Simulation summary

crystal, system, method, remark, result
bond cleavage in BH₃* to yield BH₂* and H* on Rh(111) with an acetylacetonate adlayer of 1.9 ligands nm⁻², "1.57 nm² cell, acac: acetylacetonate", r2SCAN+rVV10//rev-vdW-DF2, the same calculation in rev-vdW-DF2 missed its lab check on clean surfaces' barriers; the slab's lower magnetic state isn't used, activation barrier from the adsorbed reactant 0.06 eV; reverse activation barrier from the separately adsorbed products 0.18 eV
"SiH₂Cl₂* dissociation to SiH₂Cl* + Cl* over I-precovered (5.9 nm⁻²), Si-terminated C54-TiSi₂(111)", 1.36 nm² surface supercell, rev-vdW-DF2, this method missed its lab check on clean surfaces' barriers; the surface itself rearranges; the layer rearranges into a lower form than its reference; the layer has a lower arrangement that the search missed; counts from the reactant's rearranged layer; the saddle is mainly another motion than the bond's breaking, activation barrier from the adsorbed reactant 1.26 eV
reaction Ru(CH2CHCHCH2)(PhEt)* → Ru(PhEt)* + CH2CHCHCH2* on Ru(0001) precovered with 3.8 NH per nm², "1.59 nm² cell, PhEt: ethylbenzene", r2SCAN+rVV10//rev-vdW-DF2, "the same calculation in rev-vdW-DF2 missed its lab check on clean surfaces' barriers; a bond is so stretched that an adsorbate may be little more than its pieces; the barrier may be far too high, as the path may not begin at the reactant's lowest pose; DFT didn't follow the whole path", activation barrier from the adsorbed reactant 0.89 eV
dissociation of adsorbed CH₂N into HCN* and H* on the Ru/Si-terminated (110) surface of CsCl-type RuSi at an extra Si precoverage of 14.4 nm⁻², 0.97 nm² surface supercell, rev-vdW-DF2, this method missed its lab check on clean surfaces' barriers, "activation barrier from the adsorbed reactant 1.93 eV; energy of the transition state less that on the clean surface, both relative to the gas 0.03 eV"
the reaction Cu(hfac)(cod)* → Cu(CF3C(O)CC(CF3)O)(cod)* + H* on Al-terminated θ-CuAl2(001) precovered with 1.6 hfac per nm², "1.83 nm² cell, cod: 1,5-cyclooctadiene, hfac: hexafluoroacetylacetonate", RPBE//rev-vdW-DF2, "the surface itself rearranges; the layer rearranges into a higher form than its reference, and a lower one may exist; an adsorbed state may be short-lived; it may split as it lands; the reactant is unbound in this method, so this means little", activation barrier from the adsorbed reactant 2.38 eV
H₂O_ads → OH_ads + H_ads on aluminum-terminated Ni₂Al₃(101̄1), -, rev-vdW-DF2, this method missed its lab check, activation barrier from the adsorbed reactant 0.26 eV; energy of the transition state relative to the gas-phase reactant -0.48 eV
reaction Ni(CO)* → Ni* + CO* on Si-terminated NiSi2(111) precovered with 15.6 Ni per nm², 1.15 nm² surface supercell, optB88-vdW//rev-vdW-DF2, the same calculation in rev-vdW-DF2 missed its lab check on clean surfaces' barriers, activation barrier from the adsorbed reactant 0.94 eV; reverse activation barrier from the separately adsorbed products 0.64 eV
reaction AlH3(N(CH3)3)* → AlH3* + N(CH3)3* on Ir(111) precovered with 2.5 Me-amd per nm², "1.61 nm² cell, Me-amd: N,N'-dimethylacetamidinate", optB88-vdW//rev-vdW-DF2, "the same calculation in rev-vdW-DF2 missed its lab check on clean surfaces' barriers; it may split as it lands; the barrier may be too high, as the path starts above the reactants' lowest state", activation barrier from the adsorbed reactant 1.51 eV
the reaction RuF5* → RuF4* + F* on Al-terminated RuAl(100) precovered with 22.3 Ru per nm², 1.07 nm² cell, r2SCAN+rVV10//rev-vdW-DF2, the same calculation in rev-vdW-DF2 missed its lab check on clean surfaces' barriers; the layer rearranges into a lower form than its reference; an adsorbed state may be short-lived; it may split as it lands; the layer has a lower arrangement that the search missed; may include the slab's own magnetism; counts from the reactant's rearranged layer; the layer is metastable; further bonds break past the saddle, activation barrier from the adsorbed reactant 0.88 eV
MoCl₄(a) → MoCl₃(a) + Cl(a) on Si-terminated Mo₃Si(110) predosed to a coverage of 5.9 I atoms/nm², 1.35 nm² surface supercell, RPBE//rev-vdW-DF2, "the reactant is unbound in this method, so this means little", activation barrier from the adsorbed reactant 1.50 eV
reaction Al(CH3)2Cl* → Al(CH3)Cl* + CH3* on Al/Ni-terminated NiAl(110) precovered with 2.4 dmap per nm², "1.64 nm² cell, dmap: 1-dimethylamino-2-propoxide", optB88-vdW//rev-vdW-DF2, "the same calculation in rev-vdW-DF2 missed its lab check on clean surfaces' barriers; the layer has a lower arrangement that the search missed; the barrier may be too high, as the path starts above the reactants' lowest state; the layer rearranges into a higher form than its reference, and a lower one may exist", activation barrier from the adsorbed reactant 0.43 eV
adsorbed SiH₃CH₃ → adsorbed SiH₂CH₃ + adsorbed H on Co/Si-terminated CoSi(100) bearing 2.6 acac ligands per nm², "1.56 nm² cell, acac: acetylacetonate", rev-vdW-DF2, this method missed its lab check on clean surfaces' barriers; the top lies below the separated reactants or products, activation barrier from the adsorbed reactant 0.10 eV; reverse activation barrier from the separately adsorbed products -0.05 eV
reaction Co(iPr-dad)2* → Co(iPr-dad)* + iPr-dad* on Si-terminated CoSi2(111) precovered with 16.1 Si per nm², "1.49 nm² cell, iPr-dad: 1,4-diisopropyl-1,4-diazabutadiene", r2SCAN+rVV10//rev-vdW-DF2, "the same calculation in rev-vdW-DF2 missed its lab check on clean surfaces' barriers; the surface itself rearranges; only an estimate, as no saddle converged", activation barrier from the adsorbed reactant 1.64 eV; energy of the transition state relative to the gas-phase reactant -0.03 eV
reaction Al(CH3)* → Al* + CH3* on Al/Rh-terminated RhAl(110) precovered with 4.0 Cl per nm², 1.01 nm² surface supercell, RPBE//rev-vdW-DF2, "the barrier may be too high, as the path starts above the reactants' lowest state", "activation barrier from the adsorbed reactant 2.20 eV; energy of the transition state less that on the clean surface, both relative to the gas 0.45 eV"
the reaction Si3H8* → SiH3SiH2* + SiH3* on Si-terminated NbSi2(10-12) precovered with 3.9 N(CH3)2 per nm², 1.53 nm² cell, r2SCAN+rVV10//rev-vdW-DF2, "the same calculation in rev-vdW-DF2 missed its lab check on clean surfaces' barriers; an adsorbed state may be short-lived; it may split as it lands; the surface itself rearranges; the layer rearranges into a higher form than its reference, and a lower one may exist; only an estimate, as no saddle converged", activation barrier from the adsorbed reactant 0.50 eV
reaction Mo(PhEt)2* → Mo(cyclo[C(CHCH3)CHCHCHCHCH])(PhEt)* + H* on Mo(110) precovered with 4.6 NH per nm², "1.75 nm² cell, PhEt: ethylbenzene", rev-vdW-DF2, "this method missed its lab check on clean surfaces' barriers; the barrier may be far too high, as the path may not begin at the reactant's lowest pose", activation barrier from the adsorbed reactant 0.41 eV